Relaxed structures from a DFT study of the etch step (*NH)SiF3 + HF(g) → *NH2 + SiF4(g) (HF breaking the last Si-N back bond) on α-cristobalite SiO2(101) with 4.9 single silanols per nm²

They can include metastable forms, forms that only their symmetry keeps from distorting, and reference structures, such as a clean host or a free molecule. Many lattices were held, and may come from another functional. Learned potentials proposed many of the starting structures, and made any amorphous part.

A slab (3 F, 16 H, 1 N, 63 O and 33 Si atoms), relaxed in r2SCAN+rVV10 with the first 40 atoms held:
116
Lattice="12.8567 0 0 -2.0524 12.6918 0 0 0 25" pbc="T T F"
H 7.08 2.814 6
H 3.353 5.987 6
H -0.375 9.16 6
H 8.755 12.333 6
H 1.73 0.184 6.474
H 10.859 3.357 6.474
H 7.132 6.53 6.474
H 3.405 9.703 6.474
O 5.86 1.102 7.332
O 2.133 4.275 7.332
O 11.262 7.448 7.332
O 7.535 10.621 7.332
Si 6.589 2.542 7.355
Si 2.862 5.715 7.355
Si -0.866 8.888 7.355
Si 8.264 12.061 7.355
Si 2.254 0.295 7.843
O 9.267 0.518 7.774
Si 11.383 3.467 7.843
O 5.539 3.691 7.774
Si 7.656 6.64 7.843
O 1.812 6.864 7.774
Si 3.929 9.813 7.843
O 10.941 10.037 7.774
O 0 2.816 7.898
O 9.129 5.989 7.898
O 5.402 9.162 7.898
O 1.675 12.335 7.898
Si 5.232 0.017 8.345
O 2.383 1.84 8.29
Si 1.505 3.19 8.345
O 11.512 5.013 8.29
Si 10.634 6.363 8.345
O 7.785 8.186 8.29
Si 6.907 9.536 8.345
O 4.058 11.358 8.29
O 7.806 2.577 8.414
O 4.078 5.75 8.414
O 0.351 8.923 8.414
O 9.481 12.096 8.414
Si 1.646 8.064 8.85
Si 9.109 1.722 8.85
O 10.41 2.678 8.864
Si 5.379 4.893 8.853
O 6.68 5.849 8.864
O 2.953 9.018 8.869
Si 10.779 11.238 8.85
O -0.771 12.19 8.867
O 5.25 0.62 9.845
O 1.541 3.841 9.819
O 10.67 7.023 9.814
O 6.918 10.146 9.841
O 1.403 7.48 10.335
O 10.562 10.667 10.345
O 8.941 1.159 10.354
O 5.196 4.317 10.352
O 0.139 2.128 11.219
O 9.189 5.365 11.196
Si 9.987 6.774 11.247
Si 4.61 0.394 11.305
Si 0.878 3.569 11.258
O 5.437 8.552 11.327
Si 6.264 9.943 11.303
O 1.76 11.674 11.329
O 3.604 1.615 11.631
O -0.174 4.746 11.597
O 8.976 7.983 11.584
O 5.296 11.2 11.614
Si 9.444 1.404 11.875
Si 5.682 4.545 11.883
Si 1.911 7.643 11.863
Si 11.056 10.85 11.874
O 3.381 7.008 12.013
O 10.906 0.774 12.128
O 7.155 3.931 12.127
O -0.337 10.189 12.066
O 9.562 2.973 12.237
O 5.79 6.111 12.254
O 2.032 9.203 12.278
O -1.641 12.409 12.273
O 5.765 0.403 12.438
Si 12.46 1.112 12.372
O 2.039 3.61 12.384
Si 8.698 4.332 12.351
O 11.147 6.761 12.376
Si 4.889 7.449 12.39
O 7.425 9.935 12.431
Si 1.197 10.579 12.375
Si -0.407 5.875 12.738
O 8.382 0.658 12.835
Si 3.366 2.763 12.753
O 4.638 3.754 12.837
O 0.876 6.857 12.829
Si 8.756 9.071 12.77
O 10.013 10.09 12.842
Si 5.094 12.316 12.779
O -0.158 1.817 13.823
O 8.92 5.042 13.803
O 4.876 8.034 13.894
O 1.411 11.255 13.852
H 0.752 1.788 14.156
O 3.002 2.078 14.188
H 9.824 5.002 14.152
O -0.776 5.156 14.152
H 8.663 7.371 14.223
O 8.514 8.324 14.185
H -0.422 4.271 14.305
N 4.941 11.604 14.323
H 5.685 8.29 14.35
H 3.542 1.334 14.473
H 4.026 11.19 14.48
H 1.053 10.772 14.602
F 7.513 11.761 15.051
Si 6.093 11.265 15.497
F 6.188 9.716 15.799
F 5.75 11.93 16.881

A slab (4 F, 17 H, 1 N, 63 O and 33 Si atoms), relaxed in r2SCAN+rVV10 with the first 40 atoms held:
118
Lattice="12.8567 0 0 -2.0524 12.6918 0 0 0 25" pbc="T T F"
H 7.08 2.814 6
H 3.353 5.987 6
H -0.375 9.16 6
H 8.755 12.333 6
H 1.73 0.184 6.474
H 10.859 3.357 6.474
H 7.132 6.53 6.474
H 3.405 9.703 6.474
O 5.86 1.102 7.332
O 2.133 4.275 7.332
O 11.262 7.448 7.332
O 7.535 10.621 7.332
Si 6.589 2.542 7.355
Si 2.862 5.715 7.355
Si -0.866 8.888 7.355
Si 8.264 12.061 7.355
Si 2.254 0.295 7.843
O 9.267 0.518 7.774
Si 11.383 3.467 7.843
O 5.539 3.691 7.774
Si 7.656 6.64 7.843
O 1.812 6.864 7.774
Si 3.929 9.813 7.843
O 10.941 10.037 7.774
O 0 2.816 7.898
O 9.129 5.989 7.898
O 5.402 9.162 7.898
O 1.675 12.335 7.898
Si 5.232 0.017 8.345
O 2.383 1.84 8.29
Si 1.505 3.19 8.345
O 11.512 5.013 8.29
Si 10.634 6.363 8.345
O 7.785 8.186 8.29
Si 6.907 9.536 8.345
O 4.058 11.358 8.29
O 7.806 2.577 8.414
O 4.078 5.75 8.414
O 0.351 8.923 8.414
O 9.481 12.096 8.414
Si 9.111 1.723 8.843
Si 10.774 11.236 8.848
O 10.409 2.681 8.865
Si 5.378 4.891 8.855
O 6.68 5.848 8.865
Si 1.651 8.064 8.856
O 2.953 9.022 8.866
O -0.773 12.186 8.867
O 5.257 0.624 9.846
O 1.535 3.834 9.821
O 10.667 7.01 9.82
O 6.903 10.175 9.834
O 8.95 1.137 10.336
O 10.509 10.654 10.328
O 5.198 4.301 10.35
O 1.466 7.486 10.353
O 0.155 2.114 11.235
O 9.216 5.32 11.204
Si 4.594 0.374 11.297
Si 0.888 3.558 11.269
Si 9.998 6.737 11.256
O 5.503 8.474 11.254
Si 6.277 9.893 11.292
O 1.754 11.656 11.274
O 3.593 1.588 11.649
O -0.162 4.735 11.616
O 8.97 7.931 11.602
O 5.249 11.074 11.709
Si 11.065 10.81 11.839
Si 9.468 1.36 11.853
Si 5.695 4.494 11.883
Si 1.945 7.67 11.892
O -0.329 10.143 11.924
O 10.927 0.731 12.108
O 7.172 3.882 12.109
O 3.422 7.061 12.116
O 9.575 2.921 12.239
O -1.624 12.365 12.245
O 5.807 6.057 12.266
O 2.05 9.23 12.301
Si 1.167 10.583 12.348
O 5.768 0.387 12.43
Si 12.484 1.07 12.368
O 2.06 3.608 12.382
Si 8.714 4.283 12.353
O 11.158 6.747 12.383
Si 4.967 7.43 12.385
O 7.455 9.931 12.402
Si -0.383 5.878 12.748
O 8.404 0.578 12.785
Si 3.365 2.736 12.775
O 4.662 3.7 12.842
O 0.898 6.86 12.825
Si 8.766 9.05 12.756
O 10.047 10.034 12.832
Si 5.079 12.282 12.762
O -0.146 1.736 13.835
O 8.934 4.979 13.811
O 1.213 11.28 13.805
O 5.172 8.099 13.851
H 0.76 1.695 14.179
O 2.975 2.078 14.207
H 9.835 4.925 14.163
O -0.753 5.182 14.173
H 6.069 8.058 14.211
O 8.417 8.338 14.177
H 8.788 7.463 14.341
H -0.313 4.355 14.399
N 4.9 11.689 14.392
H 1.662 10.788 14.512
H 3.514 1.363 14.567
H 5.711 11.138 14.672
H 3.721 10.342 14.796
F 3.021 9.93 15.292
F 7.083 1.502 15.489
Si 6.46 0.067 15.627
F 4.897 0.278 15.583
F 4.801 12.167 17.021

A slab (4 F, 17 H, 1 N, 63 O and 33 Si atoms), relaxed in r2SCAN+rVV10 with the first 40 atoms held:
118
Lattice="12.8567 0 0 -2.0524 12.6918 0 0 0 25" pbc="T T F"
H 7.08 2.814 6
H 3.353 5.987 6
H -0.375 9.16 6
H 8.755 12.333 6
H 1.73 0.184 6.474
H 10.859 3.357 6.474
H 7.132 6.53 6.474
H 3.405 9.703 6.474
O 5.86 1.102 7.332
O 2.133 4.275 7.332
O 11.262 7.448 7.332
O 7.535 10.621 7.332
Si 6.589 2.542 7.355
Si 2.862 5.715 7.355
Si -0.866 8.888 7.355
Si 8.264 12.061 7.355
Si 2.254 0.295 7.843
O 9.267 0.518 7.774
Si 11.383 3.467 7.843
O 5.539 3.691 7.774
Si 7.656 6.64 7.843
O 1.812 6.864 7.774
Si 3.929 9.813 7.843
O 10.941 10.037 7.774
O 0 2.816 7.898
O 9.129 5.989 7.898
O 5.402 9.162 7.898
O 1.675 12.335 7.898
Si 5.232 0.017 8.345
O 2.383 1.84 8.29
Si 1.505 3.19 8.345
O 11.512 5.013 8.29
Si 10.634 6.363 8.345
O 7.785 8.186 8.29
Si 6.907 9.536 8.345
O 4.058 11.358 8.29
O 7.806 2.577 8.414
O 4.078 5.75 8.414
O 0.351 8.923 8.414
O 9.481 12.096 8.414
Si 9.112 1.724 8.844
Si 10.771 11.235 8.847
O 10.409 2.681 8.866
Si 5.378 4.892 8.857
O 6.681 5.848 8.865
Si 1.65 8.066 8.857
O 2.955 9.02 8.865
O -0.774 12.183 8.868
O 1.531 3.834 9.82
O 10.671 7.012 9.819
O 6.936 10.173 9.828
O 5.247 0.606 9.86
O 8.955 1.144 10.343
O 10.475 10.646 10.318
O 5.197 4.32 10.358
O 1.463 7.503 10.36
O 0.159 2.103 11.235
O 9.226 5.311 11.195
O 5.504 8.467 11.22
Si 4.575 0.337 11.308
Si 0.895 3.547 11.271
Si 10.004 6.73 11.254
Si 6.289 9.879 11.269
O 1.719 11.629 11.255
O -0.157 4.723 11.624
O 8.967 7.918 11.602
O 5.259 11.073 11.644
O 3.612 1.567 11.7
Si 11.041 10.792 11.825
Si 9.475 1.366 11.86
Si 5.691 4.507 11.893
Si 1.934 7.682 11.902
O -0.362 10.102 11.876
O 10.931 0.737 12.126
O 7.173 3.904 12.109
O 3.417 7.085 12.121
O -1.632 12.344 12.228
O 9.566 2.922 12.259
O 5.796 6.07 12.292
O 2.025 9.237 12.341
Si 1.112 10.575 12.34
Si 12.497 1.058 12.372
O 2.072 3.594 12.372
Si 8.715 4.292 12.356
O 11.162 6.738 12.382
Si 4.963 7.448 12.372
O 7.44 9.912 12.404
O 5.741 0.273 12.455
Si 5.107 12.261 12.72
O 8.407 0.569 12.785
Si 3.373 2.735 12.809
O 4.666 3.708 12.848
Si -0.381 5.868 12.751
O 0.9 6.851 12.829
Si 8.756 9.032 12.758
O 10.027 10.027 12.832
O -0.113 1.714 13.837
O 8.942 5.007 13.803
O 5.177 8.173 13.818
O 1.038 11.301 13.773
H 0.794 1.672 14.181
H 9.841 4.943 14.159
O -0.754 5.181 14.179
H 6.067 8.092 14.192
O 8.4 8.315 14.174
O 2.964 2.136 14.251
H 8.756 7.431 14.327
H 4.877 10.502 14.304
N 5.069 11.508 14.348
H -0.293 4.371 14.426
H 1.604 11.032 14.512
H 6.007 11.611 14.741
H 3.563 1.579 14.774
F 6.63 1.046 15.052
F 3.026 10.968 15.493
Si 3.872 12.382 15.613
F 4.525 0.489 15.841
F 4.61 12.162 16.991

A slab (4 F, 17 H, 1 N, 63 O and 33 Si atoms), relaxed in r2SCAN+rVV10 with the first 40 atoms held:
118
Lattice="12.8567 0 0 -2.0524 12.6918 0 0 0 25" pbc="T T F"
H 7.08 2.814 6
H 3.353 5.987 6
H -0.375 9.16 6
H 8.755 12.333 6
H 1.73 0.184 6.474
H 10.859 3.357 6.474
H 7.132 6.53 6.474
H 3.405 9.703 6.474
O 5.86 1.102 7.332
O 2.133 4.275 7.332
O 11.262 7.448 7.332
O 7.535 10.621 7.332
Si 6.589 2.542 7.355
Si 2.862 5.715 7.355
Si -0.866 8.888 7.355
Si 8.264 12.061 7.355
Si 2.254 0.295 7.843
O 9.267 0.518 7.774
Si 11.383 3.467 7.843
O 5.539 3.691 7.774
Si 7.656 6.64 7.843
O 1.812 6.864 7.774
Si 3.929 9.813 7.843
O 10.941 10.037 7.774
O 0 2.816 7.898
O 9.129 5.989 7.898
O 5.402 9.162 7.898
O 1.675 12.335 7.898
Si 5.232 0.017 8.345
O 2.383 1.84 8.29
Si 1.505 3.19 8.345
O 11.512 5.013 8.29
Si 10.634 6.363 8.345
O 7.785 8.186 8.29
Si 6.907 9.536 8.345
O 4.058 11.358 8.29
O 7.806 2.577 8.414
O 4.078 5.75 8.414
O 0.351 8.923 8.414
O 9.481 12.096 8.414
Si 9.108 1.722 8.845
Si 5.38 4.894 8.848
Si 10.773 11.236 8.85
O 10.411 2.676 8.865
O 6.681 5.85 8.865
Si 1.65 8.064 8.856
O 2.952 9.021 8.865
O -0.774 12.186 8.869
O 1.551 3.82 9.829
O 10.68 7.014 9.818
O 6.927 10.178 9.826
O 5.231 0.614 9.854
O 8.92 1.152 10.341
O 5.209 4.303 10.342
O 10.504 10.657 10.332
O 1.461 7.481 10.352
O 0.175 2.09 11.238
O 9.249 5.311 11.195
Si 4.617 0.353 11.326
Si 0.913 3.532 11.277
Si 10.022 6.732 11.256
O 5.481 8.525 11.254
Si 6.282 9.931 11.282
O 1.755 11.645 11.33
O -0.142 4.704 11.626
O 8.986 7.915 11.611
O 3.623 1.571 11.722
O 5.289 11.144 11.653
Si 11.059 10.789 11.845
Si 9.457 1.362 11.852
Si 5.727 4.539 11.859
Si 1.952 7.659 11.889
O -0.342 10.106 11.918
O 10.92 0.714 12.044
O 7.191 3.904 12.097
O 3.432 7.05 12.095
O 9.596 2.922 12.245
O 5.85 6.107 12.212
Si 12.467 1.043 12.344
Si 8.736 4.285 12.346
O 2.044 9.216 12.308
O -1.63 12.343 12.268
O 2.078 3.571 12.401
O 11.185 6.731 12.381
Si 4.97 7.455 12.365
O 7.461 9.926 12.391
Si 1.141 10.558 12.372
O 5.778 0.328 12.45
Si -0.362 5.854 12.749
O 8.417 0.612 12.826
Si 3.429 2.766 12.791
O 4.675 3.791 12.832
O 0.921 6.832 12.828
Si 8.759 9.037 12.757
O 10.042 10.019 12.842
Si 5.119 12.274 12.811
O -0.211 1.721 13.821
O 8.946 4.988 13.804
O 5.138 8.081 13.855
O 1.033 11.142 13.87
H 9.851 4.955 14.15
O -0.72 5.144 14.174
H 6.045 8.162 14.181
O 8.4 8.321 14.174
H 0.59 1.469 14.295
O 3.236 2.093 14.266
H -0.391 4.246 14.304
H 8.71 7.416 14.302
H 1.668 11.753 14.254
N 5.027 11.67 14.408
H 4.491 10.821 14.551
F 6.415 1.788 14.8
H 5.923 11.562 14.867
H 3.355 2.667 15.029
F 2.667 12.594 15.604
Si 5.765 1.01 15.986
F 4.921 2.084 16.773
F 6.835 0.454 16.978

A slab (4 F, 17 H, 1 N, 63 O and 33 Si atoms), relaxed in r2SCAN+rVV10 with the first 40 atoms held:
118
Lattice="12.8567 0 0 -2.0524 12.6918 0 0 0 25" pbc="T T F"
H 7.08 2.814 6
H 3.353 5.987 6
H -0.375 9.16 6
H 8.755 12.333 6
H 1.73 0.184 6.474
H 10.859 3.357 6.474
H 7.132 6.53 6.474
H 3.405 9.703 6.474
O 5.86 1.102 7.332
O 2.133 4.275 7.332
O 11.262 7.448 7.332
O 7.535 10.621 7.332
Si 6.589 2.542 7.355
Si 2.862 5.715 7.355
Si -0.866 8.888 7.355
Si 8.264 12.061 7.355
Si 2.254 0.295 7.843
O 9.267 0.518 7.774
Si 11.383 3.467 7.843
O 5.539 3.691 7.774
Si 7.656 6.64 7.843
O 1.812 6.864 7.774
Si 3.929 9.813 7.843
O 10.941 10.037 7.774
O 0 2.816 7.898
O 9.129 5.989 7.898
O 5.402 9.162 7.898
O 1.675 12.335 7.898
Si 5.232 0.017 8.345
O 2.383 1.84 8.29
Si 1.505 3.19 8.345
O 11.512 5.013 8.29
Si 10.634 6.363 8.345
O 7.785 8.186 8.29
Si 6.907 9.536 8.345
O 4.058 11.358 8.29
O 7.806 2.577 8.414
O 4.078 5.75 8.414
O 0.351 8.923 8.414
O 9.481 12.096 8.414
Si 9.11 1.723 8.847
Si 1.646 8.064 8.848
O 10.409 2.679 8.863
Si 5.379 4.893 8.854
O 6.679 5.851 8.865
O 2.954 9.016 8.87
Si 10.779 11.238 8.853
O -0.772 12.19 8.865
O 5.255 0.619 9.845
O 1.54 3.843 9.818
O 10.673 7.022 9.813
O 6.908 10.143 9.844
O 8.94 1.154 10.347
O 1.412 7.466 10.33
O 10.559 10.674 10.349
O 5.197 4.331 10.36
O 0.135 2.136 11.22
O 9.164 5.384 11.191
Si 9.979 6.783 11.242
Si 4.6 0.396 11.302
Si 0.876 3.575 11.258
Si 6.26 9.96 11.308
O 1.721 11.695 11.312
O 5.423 8.568 11.352
O 3.608 1.632 11.616
O -0.174 4.756 11.591
O 8.976 8.002 11.566
O 5.294 11.214 11.625
Si 9.442 1.415 11.865
Si 5.676 4.542 11.895
Si 1.891 7.653 11.862
Si 11.06 10.856 11.879
O 10.9 0.782 12.123
O 7.15 3.94 12.14
O 3.363 7.016 12.058
O -0.333 10.201 12.057
O 9.566 2.988 12.207
O 2.041 9.214 12.246
Si 8.698 4.341 12.348
O 5.778 6.115 12.276
O -1.647 12.417 12.278
O 5.749 0.398 12.444
Si 12.454 1.119 12.374
O 2.039 3.621 12.383
O 11.13 6.759 12.379
Si 4.877 7.446 12.379
O 7.422 9.942 12.432
Si 1.2 10.591 12.379
Si -0.419 5.878 12.738
O 8.368 0.691 12.824
Si 3.358 2.76 12.753
O 4.629 3.759 12.847
O 0.856 6.874 12.828
Si 8.755 9.079 12.763
O 10.014 10.091 12.843
Si 5.089 12.337 12.789
O -0.173 1.833 13.821
O 8.936 5.038 13.802
O 4.898 8.04 13.914
O 1.43 11.212 13.864
H 9.84 4.985 14.149
O -0.782 5.148 14.147
H 0.725 1.776 14.179
O 2.992 2.056 14.175
H 8.734 7.387 14.235
O 8.47 8.313 14.161
H -0.433 4.259 14.291
H 5.743 8.272 14.33
N 4.989 11.641 14.34
H 3.469 1.256 14.42
H 1.771 10.576 14.511
H 4.094 11.207 14.556
H 3.781 8.85 14.669
F 7.6 11.742 14.948
F 3.167 9.419 15.154
Si 6.191 11.274 15.455
F 6.262 9.712 15.718
F 5.936 11.917 16.865

A slab (4 F, 17 H, 1 N, 63 O and 33 Si atoms), relaxed in r2SCAN+rVV10 with the first 40 atoms held:
118
Lattice="12.8567 0 0 -2.0524 12.6918 0 0 0 25" pbc="T T F"
H 7.08 2.814 6
H 3.353 5.987 6
H -0.375 9.16 6
H 8.755 12.333 6
H 1.73 0.184 6.474
H 10.859 3.357 6.474
H 7.132 6.53 6.474
H 3.405 9.703 6.474
O 5.86 1.102 7.332
O 2.133 4.275 7.332
O 11.262 7.448 7.332
O 7.535 10.621 7.332
Si 6.589 2.542 7.355
Si 2.862 5.715 7.355
Si -0.866 8.888 7.355
Si 8.264 12.061 7.355
Si 2.254 0.295 7.843
O 9.267 0.518 7.774
Si 11.383 3.467 7.843
O 5.539 3.691 7.774
Si 7.656 6.64 7.843
O 1.812 6.864 7.774
Si 3.929 9.813 7.843
O 10.941 10.037 7.774
O 0 2.816 7.898
O 9.129 5.989 7.898
O 5.402 9.162 7.898
O 1.675 12.335 7.898
Si 5.232 0.017 8.345
O 2.383 1.84 8.29
Si 1.505 3.19 8.345
O 11.512 5.013 8.29
Si 10.634 6.363 8.345
O 7.785 8.186 8.29
Si 6.907 9.536 8.345
O 4.058 11.358 8.29
O 7.806 2.577 8.414
O 4.078 5.75 8.414
O 0.351 8.923 8.414
O 9.481 12.096 8.414
Si 9.11 1.723 8.846
O 10.409 2.68 8.863
Si 5.379 4.892 8.852
O 6.678 5.851 8.865
Si 1.649 8.064 8.85
O 2.954 9.019 8.869
Si 10.778 11.237 8.856
O -0.772 12.189 8.866
O 5.257 0.617 9.846
O 1.539 3.841 9.819
O 10.665 7.024 9.815
O 6.891 10.174 9.828
O 8.941 1.152 10.343
O 5.195 4.312 10.35
O 1.449 7.464 10.338
O 10.555 10.673 10.353
O 0.138 2.137 11.228
O 9.164 5.387 11.199
Si 4.597 0.401 11.302
Si 0.879 3.576 11.262
Si 9.979 6.786 11.25
O 5.431 8.568 11.314
Si 6.243 9.977 11.288
O 1.707 11.707 11.312
O 3.611 1.644 11.609
O -0.168 4.761 11.594
O 8.974 7.999 11.588
O 5.251 11.202 11.637
Si 9.445 1.417 11.859
Si 5.683 4.531 11.88
Si 1.909 7.668 11.875
Si 11.054 10.852 11.886
O 10.9 0.781 12.121
O 7.155 3.925 12.128
O 3.385 7.052 12.124
O -0.338 10.202 12.063
O 9.575 2.989 12.199
O 5.798 6.109 12.229
O 2.041 9.233 12.243
Si 8.699 4.336 12.348
O -1.653 12.412 12.284
O 5.742 0.403 12.448
Si 12.454 1.118 12.379
O 2.043 3.626 12.386
O 11.137 6.763 12.38
Si 4.921 7.45 12.363
O 7.424 9.98 12.385
Si 1.193 10.602 12.383
Si -0.41 5.884 12.739
O 8.368 0.694 12.815
Si 3.364 2.766 12.753
O 4.633 3.768 12.844
O 0.864 6.882 12.827
Si 8.728 9.103 12.754
Si 5.082 12.339 12.794
O 10.013 10.078 12.854
O -0.177 1.83 13.828
O 8.924 5.024 13.807
O 5.079 8.048 13.894
O 1.414 11.223 13.868
O 8.33 8.354 14.146
H 0.719 1.767 14.191
O 3.004 2.057 14.173
H 9.822 4.963 14.166
O -0.768 5.16 14.151
H 5.987 8.177 14.215
H -0.417 4.273 14.3
H 8.703 7.479 14.307
H 3.486 1.259 14.416
N 5.098 11.696 14.365
H 1.836 10.623 14.498
H 3.986 8.872 14.647
H 4.362 11.054 14.65
F 7.768 11.629 14.879
F 3.345 9.456 15.077
Si 6.34 11.911 15.482
F 8.458 0.675 16.076
F 6.113 10.912 16.677

A slab (4 F, 17 H, 1 N, 63 O and 33 Si atoms), relaxed in r2SCAN+rVV10 with the first 40 atoms held:
118
Lattice="12.8567 0 0 -2.0524 12.6918 0 0 0 25" pbc="T T F"
H 7.08 2.814 6
H 3.353 5.987 6
H -0.375 9.16 6
H 8.755 12.333 6
H 1.73 0.184 6.474
H 10.859 3.357 6.474
H 7.132 6.53 6.474
H 3.405 9.703 6.474
O 5.86 1.102 7.332
O 2.133 4.275 7.332
O 11.262 7.448 7.332
O 7.535 10.621 7.332
Si 6.589 2.542 7.355
Si 2.862 5.715 7.355
Si -0.866 8.888 7.355
Si 8.264 12.061 7.355
Si 2.254 0.295 7.843
O 9.267 0.518 7.774
Si 11.383 3.467 7.843
O 5.539 3.691 7.774
Si 7.656 6.64 7.843
O 1.812 6.864 7.774
Si 3.929 9.813 7.843
O 10.941 10.037 7.774
O 0 2.816 7.898
O 9.129 5.989 7.898
O 5.402 9.162 7.898
O 1.675 12.335 7.898
Si 5.232 0.017 8.345
O 2.383 1.84 8.29
Si 1.505 3.19 8.345
O 11.512 5.013 8.29
Si 10.634 6.363 8.345
O 7.785 8.186 8.29
Si 6.907 9.536 8.345
O 4.058 11.358 8.29
O 7.806 2.577 8.414
O 4.078 5.75 8.414
O 0.351 8.923 8.414
O 9.481 12.096 8.414
Si 9.11 1.722 8.849
Si 5.379 4.891 8.85
Si 1.65 8.064 8.849
O 10.409 2.679 8.863
O 6.677 5.853 8.865
O 2.954 9.02 8.869
Si 10.779 11.237 8.854
O -0.772 12.189 8.867
O 5.229 0.642 9.83
O 1.546 3.84 9.819
O 10.682 7.019 9.815
O 6.875 10.185 9.831
O 8.947 1.148 10.349
O 5.203 4.3 10.344
O 1.461 7.453 10.334
O 10.558 10.663 10.348
O 0.17 2.122 11.233
O 9.207 5.352 11.194
Si 4.617 0.434 11.308
Si 0.899 3.567 11.267
Si 10.007 6.759 11.25
O 5.481 8.539 11.314
Si 6.273 9.957 11.31
O 1.78 11.711 11.363
O 3.602 1.644 11.646
O -0.156 4.746 11.602
O 8.99 7.963 11.586
O 5.258 11.134 11.753
Si 9.471 1.392 11.865
Si 5.712 4.507 11.867
Si 1.94 7.652 11.866
Si 11.094 10.83 11.87
O -0.29 10.193 12.01
O 10.932 0.757 12.102
O 7.185 3.896 12.104
O 3.418 7.03 12.104
O 9.603 2.962 12.221
O 5.84 6.084 12.214
O 2.085 9.216 12.229
Si 8.725 4.309 12.343
O -1.624 12.388 12.278
O 5.835 0.513 12.364
Si 12.484 1.094 12.373
O 2.058 3.63 12.393
O 11.164 6.753 12.381
Si 4.956 7.417 12.35
O 7.48 9.967 12.381
Si 1.234 10.583 12.391
Si -0.381 5.877 12.742
Si 8.774 9.074 12.747
O 8.418 0.651 12.831
Si 3.379 2.78 12.784
O 4.666 3.763 12.845
O 0.898 6.869 12.822
O 10.069 10.038 12.846
Si 5.091 12.355 12.811
O -0.151 1.79 13.83
O 8.933 5.012 13.799
O 5.118 8.002 13.888
O 1.405 11.145 13.9
O 8.38 8.334 14.145
H 0.739 1.716 14.203
O 3.022 2.133 14.226
H 9.824 4.937 14.174
O -0.737 5.167 14.163
H 6.027 8.123 14.21
H -0.357 4.297 14.334
H 8.742 7.452 14.297
N 4.868 11.793 14.408
H 1.828 10.536 14.519
H 4.411 10.886 14.504
H 3.678 1.595 14.687
H 4.023 8.77 14.661
F 3.388 9.364 15.087
Si 6.631 0.094 15.732
F 5.204 0.797 15.69
F 7.668 1.271 15.796
F 4.61 11.974 17.074

A slab (4 F, 17 H, 1 N, 63 O and 33 Si atoms), relaxed in r2SCAN+rVV10 with the first 40 atoms held:
118
Lattice="12.8567 0 0 -2.0524 12.6918 0 0 0 25" pbc="T T F"
H 7.08 2.814 6
H 3.353 5.987 6
H -0.375 9.16 6
H 8.755 12.333 6
H 1.73 0.184 6.474
H 10.859 3.357 6.474
H 7.132 6.53 6.474
H 3.405 9.703 6.474
O 5.86 1.102 7.332
O 2.133 4.275 7.332
O 11.262 7.448 7.332
O 7.535 10.621 7.332
Si 6.589 2.542 7.355
Si 2.862 5.715 7.355
Si -0.866 8.888 7.355
Si 8.264 12.061 7.355
Si 2.254 0.295 7.843
O 9.267 0.518 7.774
Si 11.383 3.467 7.843
O 5.539 3.691 7.774
Si 7.656 6.64 7.843
O 1.812 6.864 7.774
Si 3.929 9.813 7.843
O 10.941 10.037 7.774
O 0 2.816 7.898
O 9.129 5.989 7.898
O 5.402 9.162 7.898
O 1.675 12.335 7.898
Si 5.232 0.017 8.345
O 2.383 1.84 8.29
Si 1.505 3.19 8.345
O 11.512 5.013 8.29
Si 10.634 6.363 8.345
O 7.785 8.186 8.29
Si 6.907 9.536 8.345
O 4.058 11.358 8.29
O 7.806 2.577 8.414
O 4.078 5.75 8.414
O 0.351 8.923 8.414
O 9.481 12.096 8.414
Si 9.11 1.722 8.849
Si 5.379 4.891 8.85
Si 1.65 8.063 8.849
O 10.409 2.68 8.864
O 6.678 5.852 8.866
O 2.953 9.021 8.868
Si 10.779 11.237 8.854
O -0.772 12.19 8.867
O 5.229 0.643 9.83
O 1.545 3.84 9.82
O 10.679 7.018 9.816
O 6.876 10.187 9.83
O 8.946 1.148 10.349
O 5.201 4.298 10.342
O 1.464 7.452 10.334
O 10.56 10.663 10.348
O 0.164 2.126 11.234
O 9.208 5.353 11.199
Si 4.614 0.437 11.307
Si 0.896 3.57 11.267
Si 10.006 6.76 11.253
O 5.485 8.539 11.311
Si 6.273 9.959 11.308
O 1.776 11.716 11.364
O 3.602 1.649 11.645
O -0.158 4.75 11.602
O 8.99 7.965 11.589
O 5.256 11.135 11.75
Si 9.469 1.389 11.865
Si 5.712 4.507 11.865
Si 1.943 7.653 11.866
Si 11.095 10.833 11.87
O -0.29 10.194 12.015
O 10.93 0.754 12.102
O 7.184 3.892 12.098
O 3.421 7.033 12.108
O 9.601 2.959 12.22
O 5.844 6.084 12.207
O 2.086 9.218 12.225
Si 8.723 4.306 12.344
Si 4.961 7.418 12.348
O -1.623 12.391 12.275
O 5.831 0.513 12.364
Si 12.482 1.095 12.373
O 2.054 3.632 12.394
O 11.164 6.757 12.383
O 7.48 9.974 12.378
Si 1.235 10.584 12.391
Si -0.381 5.881 12.743
Si 8.774 9.08 12.746
O 8.415 0.65 12.833
Si 3.378 2.785 12.783
O 4.664 3.768 12.845
O 0.9 6.872 12.823
O 10.069 10.042 12.847
Si 5.087 12.355 12.809
O -0.156 1.787 13.832
O 8.924 5.002 13.804
O 5.13 7.999 13.885
O 1.413 11.143 13.901
O 8.372 8.345 14.145
H 0.736 1.713 14.203
O 3.024 2.137 14.225
H 9.813 4.926 14.183
O -0.735 5.173 14.165
H 6.04 8.125 14.202
H -0.346 4.308 14.341
H 8.748 7.472 14.313
N 4.864 11.79 14.405
H 1.818 10.522 14.52
H 4.388 10.892 14.499
H 3.692 1.618 14.692
H 4.031 8.764 14.654
F 3.389 9.354 15.076
Si 6.66 0.085 15.739
F 5.299 0.908 15.655
F 7.786 1.169 15.881
F 4.514 11.938 17.061
